Computed values

aqueous [Ca(C2O4)(H2O)6], dodecahedral, singlet, ligand bound by 2 carboxyl O; ligand, in any protonation state: oxalate by B3LYP-D4/C-PCM with 12 explicit outer waters => mean bond length from Ca to the ligand's carboxyl O 2.415 Å, mean bond length from Ca to water 2.519 Å, number of hydrogen bonds donated to the outer waters 10, number of hydrogen bonds accepted from the outer waters 7
aqueous [Ca(C6H5O7)(H2O)5]⁻, dodecahedral, singlet, ligand bound by 1 alcohol OH and 2 carboxyl O, protonated at coordinated alcohol O; ligand, in any protonation state: citrate by B3LYP-D4/C-PCM with 12 explicit outer waters => mean bond length from Ca to the ligand's carboxyl O 2.462 Å, mean bond length from Ca to the ligand's alcohol OH 2.447 Å, mean bond length from Ca to water 2.513 Å, number of hydrogen bonds donated to the outer waters 9, number of hydrogen bonds accepted from the outer waters 10